Calculated properties

CdMgZn<sub>3</sub>O<sub>5</sub> [P1, no. 1] | LDA (remark: doubtful: it includes the strain energy of another functional's geometry) | energy of mixing from CdZn4O5 and CdMg4O5 in the I-4 structure: -4.041 meV/atom